With r2SCAN+rVV10, we obtain for MgW2O6 (space group P42/mnm) an E_form of -2.5 eV/atom.
Calculations on monoclinic BiZn6IO8F8 (space group P2/m) with r2SCAN+rVV10 yield a calculated density of 6.06 g/cm3, an E_compound − E_competing phases of 43 meV/atom and a cohesive energy of 3.61 eV/atom.
With r²SCAN, we obtain for Sr2Hf3N5 (space group R-3m) a calculated density of 9.50 g/cm3, an E_compound − E_competing phases of 7 meV/atom, a cohesive energy of 6.34 eV/atom and a DOS(EF) of 0.15 per eV per atom.
Calculations on rhombohedral AgS (space group R-3m) with r2SCAN+rVV10 yield an E_form of 0.1 eV/atom.
With a fit to the RPA's screening (on r2SCAN's bands), we obtain for trigonal MgAl2CS2 (space group P-3m1) a screening parameter μ of 1.29 Å⁻¹.
With r²SCAN, we obtain for the monoclinic TiSi17N24(10-1) surface (space group Pm) (remark: may be polar) a surface energy γ of 2.0 J m⁻².
Calculations on Ti2Si (space group P63/mmc) with r²SCAN yield a volume per atom of 15 Å³ per atom.
Calculations on Ag13Cu10Te3I21 (space group Pmm2) with r2SCAN+rVV10 yield a calculated density of 5.96 g/cm3, an E_compound − E_competing phases of 65 meV/atom, a cohesive energy of 2.72 eV/atom and a DOS(EF) of 0.30 per eV per atom.
Calculations on the tetragonal Ba2LaAlO5(101) surface (space group I4/mcm) with r²SCAN yield an ionization energy of 4.4 eV.
Calculations on tetragonal Hf12Re5Os4Ag5 (space group P4/mmm) with r²SCAN yield a calculated density of 15.74 g/cm3, an E_compound − E_competing phases of -16 meV/atom, a cohesive energy of 6.62 eV/atom and a DOS(EF) of 0.36 per eV per atom.
Calculations on trigonal Cs2Pd9Pt4Rh2Te30 (space group P-3) with r2SCAN+rVV10 yield an E_form of -0.4 eV/atom.
With r²SCAN, we obtain for cubic Cs3ErAs2 (space group Ia-3) (remark: 4f moments left out) a net spin moment of 0.0 μ_B/atom.
Calculations on tetragonal Cs2AuSi (space group I-42m) with r²SCAN yield a shear elastic modulus of 3 GPa and a Young's modulus of elasticity of 7 GPa.
With r²SCAN, we obtain for monoclinic LiAgZn4Al2O8 (space group Pc) a volume per atom of 12 Å³ per atom.
With r²SCAN, we obtain for CdIn2SnN4 (space group Pmc21) an E_form of 0.0 eV/atom.
With r2SCAN+rVV10, we obtain for the (001) surface of SrB2O4 (space group Pbcn) an ionization energy of 6.1 eV.
With r2SCAN+rVV10, we obtain for triclinic Au8RuSb7F48 (space group P-1) (remark: the magnetic order is undecided) a net spin moment of 0.0 μ_B/atom.
Calculations on Ca6FeCrN6 (space group P-6) with r²SCAN yield an E_form of -1.0 eV/atom.
Calculations on rhombohedral Li8Ti12B32Cl (space group R-3m) with r²SCAN yield a mean surface energy of the equilibrium morphology of 0.58 J m⁻², a Wulff area fraction of the main facet family of 85 %, a flatness of the Wulff polyhedron of 12.37, a Wulff shape elongation of 1 and a sphericity of the Wulff shape of 0.40.
With r2SCAN+rVV10, we obtain for ScSbSe3 (space group C2/c) a calculated direct band gap of 1.23 eV.
Calculations on monoclinic NbRh3Pd2 (space group C2/m) (spin polarization neglected) with r²SCAN yield a volume per atom of 15 Å³ per atom.
With r²SCAN, we obtain for the monoclinic Ta4RhPt7(131) surface (space group C2) a surface energy γ of 2.4 J m⁻².
With HSE, we obtain for trigonal NaSc3Ga4Hf2N10 (space group P3m1) a calculated bandgap energy of 0.0 eV.
With r²SCAN, we obtain for tetragonal CuPaO4 (space group I4/mcm) a volume per atom of 12 Å³ per atom.
Calculations on Sb-site Zn (Zn_Sb) in tetradymite-type Sb2Te2Se (space group R-3m) with a hydrogen-like model (on r2SCAN+rVV10's band mass) (remark: a hydrogen-like estimate) yield a deepest defect level measured from the nearest band edge of 0.00 eV and an ionisation energy of the Zn acceptor (EA − E_VBM) of 0.00 eV.
With r²SCAN, we obtain for tetragonal Fe4CoSiB2 (space group I4/mcm) an E_form of -0.2 eV/atom.
Calculations on hexagonal IrZn (space group P-6m2) with r²SCAN yield a calculated density of 15.46 g/cm3, an E_compound − E_competing phases of 20 meV/atom, a cohesive energy of 4.52 eV/atom and a DOS(EF) of 0.37 per eV per atom.
With r²SCAN, we obtain for the monoclinic ordered Hf0.25Ti0.75O2(102) surface (space group P2_1) an ionization energy of 7.5 eV.
Calculations on Ba3BeO3(O2) (space group P21/m) with r²SCAN yield a mean surface energy of the equilibrium morphology of 0.49 J m⁻², a Wulff area fraction of the main facet family of 34 %, a flatness of the Wulff polyhedron of 1.47 and a formation energy E_f of 5 nm NPs of -2.473 eV/atom.
With r2SCAN+rVV10, we obtain for the orthorhombic ordered Ga0.75Al0.25N(130) surface (space group Cmc2_1) a surface energy γ of 2.3 J m⁻².
With r²SCAN, we obtain for cubic LiCu2O4 (space group Fd-3m) a volume per atom of 10 Å³ per atom.
With r²SCAN, we obtain for monoclinic CaScHf3N5 (space group C2/m) a calculated density of 9.51 g/cm3, an E_compound − E_competing phases of 0 meV/atom, a cohesive energy of 6.88 eV/atom and a DOS(EF) of 0.18 per eV per atom.